Simulation summary

compound & theory & remark & E$_a$ from the adsorbed reactant [eV] \\
\hline
surface reaction SiF$_3$I* → SiF$_3$* + I* on the Si-terminated MnP-type RhSi(011) surface (axes b < a < c) & RPBE//rev-vdW-DF2 & the reactant is unbound in this method, so this means little & 0.80 \\